Formula & System & Functional & Remark & Integrated s spin density within the atom's PAW sphere [electrons] & p-projected spin density integrated over the atomic PAW sphere [electrons] \\
\hline
amorphous InGaZnO$_{4}$ with a low mass density of 5.53 g cm⁻³ & O atom (neighbours Ga at 1.84 Å (which has 3 O), Zn at 2.07 Å (4 O), Zn at 2.12 Å (4 O), In at 2.18 Å (6 O); 2.47 Å from the defect) at an O vacancy (charge +1; the missing O was bonded to 2 In, 1 Ga and 1 Zn; nearest metals Ga at 1.7 Å, Zn at 2.0 Å, In at 2.5 Å, In at 2.9 Å and Ga at 3.2 Å) & r²SCAN & a learned potential made the glass; this form is never the stable one in HSE06 & 0.005 & 0.054 \\